{"formula": "Eu2(CN2)F2", "sg": "I4/mmm", "xc": "r2SCAN", "volume per atom [Å3/atom]": 14.9}
{"formula": "potassium tetrachlorochromate(II)", "sg": "Cmce", "xc": "r²SCAN+rVV10", "remark": "the magnetic order is undecided", "net spin moment [μ_B/atom]": 0.57}
{"formula": "CsCl-type RuSi", "sg": "Pm-3m", "xc": "PBE", "heat of formation [eV atom⁻¹]": -0.63, "measured": "RuSi (phase not stated): formation enthalpy = -84.5 kJ/mol (298 K)"}
{"formula": "La2MgRhO6", "sg": "P21/c", "xc": "PBE", "heat of formation [eV atom⁻¹]": -2.52}
{"formula": "CuAl2PN4", "sg": "Pmn21", "xc": "r2SCAN", "volume per atom [Å3/atom]": 10.0}
{"formula": "BiAuSe2", "sg": "P-3m1", "xc": "r²SCAN+rVV10", "net spin moment [μ_B/atom]": 0.00}
{"formula": "CsMnNbO4", "sg": "I-4", "xc": "r²SCAN+U", "maximum local magnetic moment [μ_B]": 4.04, "magnetisation μ0M [T]": 0.00, "energy change from FM to the most stable non-FM ordering [meV per magnetic atom]": -6}
{"formula": "LuTaW2B8", "sg": "P6/mmm", "xc": "r2SCAN", "K0 [GPa]": 285}